DFT results

strained cells' levels (r2SCAN, without spin-orbit coupling) gives tetragonal Bi8CuRh9Sn2Zr10 in P-4 (temperature: 900, bands: hse06, carriers: electrons, doping: 19) a deformation potential constant E1 for electrons of 0.7 eV.

strained cells' levels (r2SCAN, without spin-orbit coupling) predicts that tetragonal Ag2GaInTe4 in I-4 (temperature: 900, bands: hse06, carriers: electrons, doping: 19) has a deformation potential constant E1 for electrons of 5.9 eV.

strained cells' levels (r2SCAN, without spin-orbit coupling) predicts that orthorhombic GeRhTe in Pbca has a deformation potential constant E1 for electrons of 1.8 eV.

strained cells' levels (r2SCAN, without spin-orbit coupling) predicts that monoclinic HgTe6 in C2 has a deformation potential constant E1 for electrons of 1.6 eV.